Computed values

## Ru$_{3}$LiSi$_{2}$ (space group P6/mmm, no. 191), using the YRu$_{3}$Si$_{2}$ cell parameters
SCAN results
computed electronic band gap: 0.00 eV

## L10 MnGa (space group P4/mmm)
LDA results
V/N: 12.4 A^3/atom

## TiNbSr$_{2}$O$_{6}$ (space group P4/mmm, no. 123), under 4 GPa
optB86b-vdW results
density of states within about 0.2 eV of the Fermi energy: 0.188 states/eV per atom

## Ta$_{4}$CN (space group P31m, no. 157), -0.5% isotropic strain within the (0001) plane
PBEsol results
length of lattice vector a: 5.285 Å
unit cell dimension c: 9.843 Å
density: 15.69 g/cc
average nearest-neighbour interatomic distance: 2.146 Å
smallest first-neighbour distance of nitrogen: 2.136 Å
longest N bond length in the first coordination shell: 2.159 Å

## GaNaSeTe (space group P$\bar{6}$m2, no. 187)
PBE+D3(BJ) results
density: 4.207 g/cc
average nearest-neighbour interatomic distance: 2.650 Å
mean distance between the sodium site and the 4 closest atoms: 2.840 Å

## ordered Ge$_{2.5}$Si$_{0.5}$N$_{4}$ (space group I$\bar{4}$, no. 82)
PET-OMat-S (machine-learned potential) results
isotropic shear modulus μ (Hill approximation): 107.8 GPa
VRH Young's modulus: 272.5 GPa
C$_{11}$: 280.8 GPa
C$_{12}$: 150.6 GPa
C$_{13}$: 148.1 GPa
C$_{33}$: 280.7 GPa

## In$_{2}$YN$_{3}$ (space group C2/c, no. 15), -4.5% isotropic strain within the (001) plane
PBEsol results
m$_{e}$*: 0.16 mₑ

## Al$_{3}$Ni$_{2}$Y (space group P6/mmm, no. 191), biaxially strained by -4.5% in the (11$\bar{2}$0) plane, cell otherwise fixed
PBE results
computed electronic band gap: 0.00 eV

## TiNbO4 (space group I-4m2), +1.2% biaxial strain in the (001) plane
vdW-DF results
V/N: 13.0 A^3/atom

## Co$_{2}$RhTa (space group P4/mmm, no. 123), +1.5% isotropic strain within the (100) plane
AM05 results
density of states within about 0.2 eV of the Fermi energy: 0.881 states/eV per atom
mean Fermi velocity ⟨v$_{F}$⟩: 2.958 10⁵ m/s

## HfZr2SiO8 (space group Pmm2)
PBE results
computed E$_{g}$ (direct): 1.760 eV

## Sn$_{2}$CuAg$_{2}$Ni$_{3}$ (space group Pm, no. 6)
MACE-MPA-0 (machine-learned potential) results
enthalpy of formation: -0.03 eV atom⁻¹

## ordered W$_{0.5}$Mo$_{0.5}$Ge$_{0.5}$Si$_{1.5}$ (space group Amm2, no. 38), +2% [100] uniaxial strain
PBE results
V/N: 14.3 A^3/atom

## ordered MgTe$_{0.25}$Se$_{0.25}$S$_{0.5}$ (space group Cm, no. 8)
SevenNet-l3i5 (machine-learned potential) results
V/N: 26.6 A^3/atom

## MgCu2-type Al$_{2}$Sr (space group Fd$\bar{3}$m, no. 227)
PET-MAD-S 1.6 (machine-learned potential) results
remark: without LO-TO splitting
ω$_{max}$(Γ): 266 cm⁻¹

## TiSiO$_{4}$ (titanium orthosilicate) (space group F$\bar{4}$3m, no. 216), -1.5% isotropic strain within the (001) plane
PBE results
computed E$_{g}$ (direct): 4.203 eV